First-principles data

Crystal & Space group & Theory & Largest spin moment on one atom [μB] \\
\hline
Cs2CuTlF6 & Fm-3m & MS1 & 1.127 \\